Compound, Symmetry, Method, Result
CaRuO3, Cmcm, r²SCAN, mean net atomic charge of Ca from Bader analysis 1.58 e; mean net atomic charge of Ru from Bader analysis 1.81 e; mean net atomic charge of O from Bader analysis -1.13 e
MnCu4Al, Cmmm, r²SCAN, mean net atomic charge of Mn from Bader analysis 0.63 e; mean net atomic charge of Cu from Bader analysis -0.55 e; mean net atomic charge of Al from Bader analysis 1.56 e